Crystal; Case; Functional; Remark; Bader charge of the reacting Mo at the TS [e]; Bader charge of the reacting O at the TS [e]; Bader charge of the reacting Ge at the TS [e]; Bader charge of the reacting F at the TS [e]
MoO3(010) (α phase, bare surface); ligand transfer O* + GeF4 → O-GeF3* + F*, which hands F to a top Mo atom (originally bonded to 6 O), 1.29 nm² surface cell; r²SCAN+rVV10; the slab may be too thin; 2.86; -0.96; 2.71; -0.72